DFT results

According to r²SCAN+rVV10, Cu(001) on ZrO2(111) (baddeleyite structure) has an equilibrium interface separation d_eq of 1.82 angstrom.
At the r²SCAN+rVV10 level, YIr2 (111) with an Ir (111) overlayer shows an ideal work of separation of 4.49 J/m², a shortest nearest-neighbour distance across the interface of 2.54 angstrom and a contact potential V_c of 1.80 eV.